Simulation summary

1. amorphous In-Ga-Zn oxide (In:Ga:Zn = 5:1:3), O atom (bonded to 2 In and 1 Ga; 3.44 Å from the defect) at an O vacancy (charge +2; the missing O was bonded to 3 In and 1 Zn; nearest metals Zn at 2.2 Å, In at 2.4 Å, In at 2.5 Å, In at 2.6 Å and In at 3.0 Å): r²SCAN (remark: not checked against measurements; a learned potential made the glass; without the cell's charged background, about 0.2 eV higher per unit of positive charge; with the core hole its sign may differ) initial-state ΔBE(O 1s) vs. the O mean in the defect-free film 0.13 eV, initial-state chemical shift of the O 1s XPS binding energy from the same atom's defect-free value 0.10 eV
2. amorphous In-Zn oxide (In:Zn = 1:5), Zn atom (bonded to 4 O; 3.73 Å from the defect) at an O vacancy (charge +2; the missing O was bonded to 4 Zn; nearest metals Zn at 1.9 Å, Zn at 2.2 Å, Zn at 2.5 Å, Zn at 2.5 Å and Zn at 3.3 Å): r²SCAN (remark: not checked against measurements; a learned potential made the glass; without the cell's charged background, about 0.2 eV higher per unit of positive charge; with the core hole its sign may differ) initial-state ΔBE(Zn 1s) vs. the Zn mean in the defect-free film 0.07 eV, initial-state chemical shift of the Zn 1s XPS binding energy from the same atom's defect-free value -0.09 eV
3. TiN(100) (clean surface), surface Ti atom (bonded to 5 N, and to Si of the adsorbate; 0.1 Å below the adsorbate-free surface's top heavy atom) beside reacted SiMeCl3 (split into CH3Cl2Si (on Ti) and Cl (on Ti)), adsorption density 0.86 nm⁻²: r²SCAN ΔSCF on r²SCAN+rVV10 geometries (remark: its lab check passed, but had no case like this; its calibration, in a metal, may not carry over; other products may be lower) BE(Ti 2p3/2) relative to the Fermi edge with single-line experimental calibration 454.78 eV
4. amorphous GeSe, reaction Ge-Ge + H2S → Ge-SH + H-Ge of one molecule with one Ge-Ge bond, at one 2.5 Å bond picked for a low product and as typical, with the attacked Ge bonded to 3 Se and 1 Ge, and the leaving Ge to 4 Ge at angles of 82°, 107° and 112° to the bond: r²SCAN on r²SCAN+rVV10 geometries (remark: the same calculation in r2SCAN+rVV10 missed its lab check on reaction energies; a learned potential made the glass) product-state energy with the free molecule plus empty glass as the zero of energy (negative = more stable) 0.73 eV
5. monoclinic O2Zr (#14), lanthanum-hydrogen pair (La(Zr)–H(i)), charge -1, spin 1/2, about C1 symmetry, nucleus: Zr with 7 O at 2.06 to 2.28 Å, 3.58 Å from the atom with the most spin: DD-PBE0 on HSE06 geometries (remark: hardly checked against measurements for such a metal; this charge is never the stable one; much of the isotropic part may be the PAW potential's error; the isotropic part is numerically unsure by about 3 MHz; the orbital term is left out, and may be large; the isotropic part lacks core polarization) ⁹¹Zr Fermi contact term A_iso -9.42 MHz
6. Al3InP4 (#215), copper replacing indium (Cu(In)), ordered alloy, under the most favorable growth conditions for the defect, Δμ_Cu = -0.08 eV and Δμ_In = -0.54 eV relative to the elemental phases: r²SCAN with HSE06 band edges (remark: the defect may not keep this charge in a larger cell; not checked against measurements) defect formation energy ΔHD,q (q = +2, EF = EV) 2.52 eV
7. reaction of SiHF2N(CH3)2 with HF to form SiF3N(CH3)2 and H2 in the gas phase: ωB97X-D3(BJ) activation entropy at 298 K and 1 bar relative to the separated reactants on the singlet surface -153.7 J/(mol K), change in zero-point energy on going from the free reactants to the singlet transition state 1.3 kJ/mol
8. reaction IrCp(CO)2* → IrCp(CO)* + CO* on Ir(211) precovered with 7.7 CO per nm², 1.82 nm² of surface per periodic cell: harmonic transition-state theory on optB88-vdW//rev-vdW-DF2 (remark: the same calculation in rev-vdW-DF2 missed its lab check on clean surfaces' barriers; an adsorbate's ring lies on the surface, and has nearly left its metal; an adsorbed state may be short-lived; may be too fast, as any rise to the separated fragments isn't counted) log10 of the forward rate constant in s⁻¹ at 200 °C 12.1, log10 of the forward rate constant in s⁻¹ at 300 °C 12.2, log10 of the forward rate constant in s⁻¹ at 400 °C 12.3
9. a Si vacancy with added 3 H near the interface of Si3N4 on Si(001), 1.2 Å into the Si from interface 1: r²SCAN (remark: one site in one model; shallow levels aren't counted; a nearby site is lower; a lower state of another sort isn't counted; includes a wider rearrangement of the stack; its depth differs with its charge) thermodynamically stable charge state with the Fermi level at the Si valence band maximum 1 e, thermodynamically stable charge state for EF at the Si CBM -1 e
10. adsorbed CuI on the Al-terminated (001) surface of θ-CuAl2 with a precoverage of 15.7 Al atoms per nm², 1.46 nm² of surface per periodic cell: rev-vdW-DF2 (remark: this method missed its lab check on clean surfaces; the surface itself rearranges; it may split as it lands) surface binding energy of the adsorbate, Eb (negative if bound) -3.44 eV, change in adsorbate binding energy from the clean surface (positive = weakened, negative = strengthened) -0.25 eV
11. gaseous Cu(OH)(dmap), name: (1-dimethylamino-2-propoxo)(hydroxo)copper: binary-encounter-Bethe (BEB) theory on G0W0 levels//ωB97X-D3(BJ) (remark: not checked against measurements) total EI cross section (10 eV) 0.171 Å², total EI cross section (12 eV) 0.851 Å², total EI cross section (15 eV) 2.56 Å², total EI cross section (20 eV) 6.66 Å², total EI cross section (30 eV) 13.3 Å², total EI cross section (50 eV) 19.9 Å²
12. Ta on W's site in free-standing monolayer WS2 (2H) under 2% biaxial tension: HSE (remark: such sites, shapes and spins missed their lab check) total spin magnetisation (q = +1) 0.0 μB, nearest-neighbour Ta–S distance in charge state +1 2.45 Å, Bader net charge on tantalum in charge state +1 1.90 e, total spin magnetisation (q = 0) 1 μB, nearest-neighbour Ta–S distance in charge state 0 2.46 Å, Bader net charge on tantalum in charge state 0 1.89 e
13. gas-phase protolysis Ni(CH2CHCH2)Cp + CH3CH2OH → Ni(CH2CHCH2)(CH3CH2O) + CpH: transition-state theory with Eckart tunneling on PBE0-D3(BJ)//ωB97X-D3(BJ) (remark: the same calculation in ωB97M-V missed its lab check on rates) log10 k at 100 °C (high-pressure limit, k in cm³ molecule⁻¹ s⁻¹) -26.8, log10 k at 200 °C (high-pressure limit, k in cm³ molecule⁻¹ s⁻¹) -23.4, log10 k at 300 °C (high-pressure limit, k in cm³ molecule⁻¹ s⁻¹) -21.7, log10 k at 400 °C (high-pressure limit, k in cm³ molecule⁻¹ s⁻¹) -20.6
14. reaction ScBr3* + Al* → ScBr2* + AlBr* on Al/Sc-terminated Al3Sc(111) precovered with 16.4 Al per nm², 1.16 nm² of surface per periodic cell: harmonic transition-state theory on RPBE//rev-vdW-DF2 (remark: the surface itself rearranges; the layer rearranges into a lower form than its reference; an adsorbed state may be short-lived; may be too fast, as any rise to the separated fragments isn't counted) log10 of the site-normalized forward rate constant in s⁻¹ at unit coverages, 200 °C 4.4, log10 of the site-normalized forward rate constant in s⁻¹ at unit coverages, 300 °C 5.8, log10 of the site-normalized forward rate constant in s⁻¹ at unit coverages, 400 °C 6.8
15. first transition state of Zr-O bond breaking in the aqueous etching of ZrO2 by H3PO4 (modeled with the Zr(OH)3-OZr(OH)3 cluster), 1 further explicit water, etchant at 1 mol/L, a path on which the metal first binds the new group; at this point: Zr-O forms: ωB97M-V/SMD//B3LYP-D4 Wiberg bond index of the Zr–O bond to the leaving group 0.88, IAO partial charge of the central Zr 1.83 e, IAO atomic charge on the departing O atom -0.82 e, Wiberg bond index of the forming Zr–O bond 0.05
16. a-GaZnO (Ga:Zn = 1:1), Ga atom (bonded to 5 O; 3.49 Å from the defect) at interstitial H (charge -1; as H on metal; nearest metals Zn at 1.6 Å, Zn at 2.2 Å, Zn at 2.4 Å, Zn at 2.8 Å and Ga at 2.8 Å): r²SCAN (remark: not checked against measurements; a learned potential made the glass; usually not the lowest form at this charge; includes a lasting rearrangement of the glass; without the cell's charged background, about 0.2 eV higher per unit of positive charge; with the core hole its sign may differ) initial-state ΔBE(Ga 1s) vs. the Ga mean in the defect-free film 0.18 eV, initial-state chemical shift of the Ga 1s XPS binding energy from the same atom's defect-free value 0.08 eV
17. breaking of the Ge-O bond by aqueous F⁻ in germanium silicate modeled as the cluster GeF3-OSi(OH)3, microsolvated by 3 extra waters, 1 mol/L etchant, associative route: r²SCAN-D4/SMD//B3LYP-D4 (remark: this method missed its lab check) TS4 Gibbs energy ΔG referenced to the separate reactants at 25 °C (Ge–O bond rupture) -63.6 kJ/mol, Gibbs free energy change from the separated reactants to the product complex at 25 °C -93.6 kJ/mol
18. fluorinated (001) surface of monoclinic HfO2 with a bridging F coverage of 7.6 nm⁻², surface Hf atom (bonded to 4 O and 2 F, and to N of the adsorbate; 1.0 Å below the adsorbate-free surface's top heavy atom) beside intact adsorbed pyridine, adsorption density 0.95 nm⁻²: HSE06 ΔSCF on r²SCAN+rVV10 geometries (remark: its lab check passed, but had no case like this; one of several forms of this termination; the surface is metastable, as it has a lower form; less sure for a transition metal in a compound) binding energy offset of the hafnium 4f7/2 photoemission peak from the substrate's own peak 0.02 eV
19. short-circuited WSi2/o-ZrO2/WSi2 heterostructure (polar Pca2_1 phase, Si-terminated electrodes, all layers (001)-oriented), 8 cation planes thick, tetragonal WSi2 strained to fit the film, abrupt single-domain model, polarization counted from cubic fluorite, polarized from bottom to top, with one O moved from the film's outermost layer into the electrode at the bottom interface, one per 53 Å², neutral cell: r²SCAN+rVV10 (remark: this method missed its lab check) energy change on moving that oxygen atom into the electrode 3.78 eV
20. amorphous In-Ga-Zn oxide (In:Ga:Zn = 1:4:1), In atom (bonded to 6 O; 3.72 Å from the defect) at interstitial H (charge -1; as H on metal; nearest metals In at 1.8 Å, In at 3.0 Å, Ga at 3.1 Å, Ga at 3.2 Å and Ga at 3.2 Å): r²SCAN (remark: such values missed their lab check, which had only other elements; a learned potential made the glass; usually not the lowest form at this charge; includes a lasting rearrangement of the glass) quadrupole coupling constant C_Q of ¹¹⁵In -135 MHz, electric field gradient asymmetry parameter 0.86
21. SiH(SiH3)2-SiH3 + HO2⁻ reaction in water (Si–Si bond oxidation, silicon cluster model), stepwise oxidation, etchant concentration 1 mol/L, no extra explicit H2O: B3LYP-D4/C-PCM (remark: this method missed its lab check; with so few waters the barrier may be far off) Gibbs free energy rise ΔG (25 °C, between the two barrier-defining points of ωB97M-V) 13.7 kJ/mol
22. interstitial O near the amorphous-SiO2-on-amorphous-InGaZnO4 interface (model 2), 6.3 Å into the amorphous InGaZnO4 from interface 2, bonded to 1 Ga + 1 In + 1 Zn at charge +2, bonded to 1 Ga + 1 In + 1 Zn at charge -2: HSE (remark: one site in one model; shallow levels aren't counted; the defect moves or rebonds away from this site; its depth differs with its charge) stable charge state at the a-InGaZnO4 VBM 2 e, charge state of lowest formation energy at the conduction band minimum of amorphous InGaZnO4 -2 e
23. the gas-phase dissociation Fe(dmbd)(CO)3⁺ → Fe(dmbd)(CO)2 + CO⁺, dmbd: 2,3-dimethylbutadiene: ωB97M-V//ωB97X-D3(BJ) (remark: not checked against measurements; the double hybrid and the other functionals disagree; a ground state's spin is unsure) energy change on dissociation at 0 K 8.75 eV
24. AlGa3P4 (#215), tantalum replacing aluminum (Ta(Al)), ordered phase of the alloy: G0W0@r²SCAN + r²SCAN relaxation energies (remark: spin-orbit coupling matters here, and is left out; less sure for a partly filled d or f shell; not converged with the cell's size; not checked against measurements) E(+2/+1) - E_VBM 0.65 eV
25. α-quartz GeO2 (#152), yttrium replacing germanium (Y(Ge)), charge 0, spin 1/2, about C1 symmetry, nucleus: Ge with 4 O at 1.70 to 1.77 Å, 4.03 Å from the atom with the most spin: HSE (remark: a lower, rearranged state exists) ⁷³Ge quadrupolar coupling constant 32.2 MHz, asymmetry parameter η 0.55, Voronoi spin population of the atom 0.000 electrons, d contribution to the site's PAW-sphere spin magnetisation 0.001 electrons
26. rutile O2Sn (#136), gallium-gallium pair (Ga(Sn)–Ga(Sn)), most stable geometry for each charge state: HSE (remark: the supercell may bias an open shell's anisotropy; not checked against measurements) algebraically smallest eigenvalue of Pij, the elastic dipole tensor, in the -1 charge state with EF at the valence-band edge (positive if the crystal expands) -14.5 eV, middle eigenvalue of the elastic dipole tensor, charge state -1, EF at the valence band maximum (positive for lattice expansion) -13.1 eV, elastic dipole tensor, max. principal value (q = -1, EF at VBM, > 0 for expansion) -2.9 eV
27. monoclinic Ga2O3, rhenium replacing gallium (Re(Ga)), charge +1, spin 3/2, on the Ga site with 6 O at a mean 2.00 Å, about Cs symmetry, nucleus: Ga with 6 O at 1.91 to 2.14 Å, 3.15 Å from the atom with the most spin, mean of 2 alike: DD-PBE0 on HSE06 geometries (remark: the isotropic part lacks core polarization) gallium-69 contact hyperfine constant 33.9 MHz, b(⁶⁹Ga) (axial hf term, A∥ = a + 2b) 1.08 MHz
28. surface-bound SiH2I2 on silicon-terminated Mo5Si3(110): detailed balance with unit sticking on rev-vdW-DF2 (remark: this method missed its lab check on binding energies; some starts fell apart, so it may be short-lived) base-10 logarithm of the desorption rate constant in s⁻¹ at 200 °C -3.8, base-10 logarithm of the desorption rate constant in s⁻¹ at 300 °C -0.1, base-10 logarithm of the desorption rate constant in s⁻¹ at 400 °C 2.4
29. a single Hf adatom on monolayer MoTe2: r²SCAN+rVV10 nearest-neighbor Te distance at the saddle point of the minimum-barrier hop 2.74 Å, adatom height at the transition state of the easiest hop, relative to the clean surface's outermost atom 1.82 Å, net atomic charge from Bader analysis at the saddle of the easiest hop 0.88 e, abs(μ_spin) on the adatom (Hirshfeld, easiest-hop saddle) 2.03 μB
30. GaN(11-20) (clean surface), reaction PH3(g) → PH2* + H* (dissociative adsorption; PH2 goes to the Ga atom and H to the N atom) at two bonded surface atoms (bare Ga and bare N), calculated in a cell of 1.14 square nanometers: transition-state theory on HSE06-D3(BJ)//r²SCAN+rVV10 (remark: r2SCAN+rVV10 missed its lab check on barriers) log10 of the reaction rate per free site (s⁻¹) from the gas phase at 1 Torr and 700 °C 2.3, log10 of the reaction rate per free site (s⁻¹) from the gas phase at 1 Torr and 900 °C 2.5, log10 of the reaction rate per free site (s⁻¹) from the gas phase at 1 Torr and 1100 °C 2.6, log10 surface reaction rate constant (s⁻¹, from the adsorbed state, 700 °C) 7.5, log10 surface reaction rate constant (s⁻¹, from the adsorbed state, 900 °C) 8.4, log10 surface reaction rate constant (s⁻¹, from the adsorbed state, 1100 °C) 9.1
31. W_Ti substitutional defect in amorphous TiB2, mean value over the sites sampled: PBEsol on r²SCAN geometries (remark: not checked against measurements; a learned potential made the glass) substitutional defect formation energy (bulk W and bulk Ti reservoirs) 1.21 eV
32. tetragonal BaO3Ti (#99), palladium replacing barium (Pd(Ba)): HSE (remark: the perfect host is probably unstable at 0 K; less sure for a partly filled d or f shell; the host's gap is unsure) E(+2/+1) - E_VBM 0.37 eV, E_CBM - E(+2/+1) 2.98 eV, E(+1/0) - E_VBM 0.92 eV, E_CBM - E(+1/0) 2.43 eV, E(0/-1) - E_VBM 2.78 eV, E_CBM - E(0/-1) 0.57 eV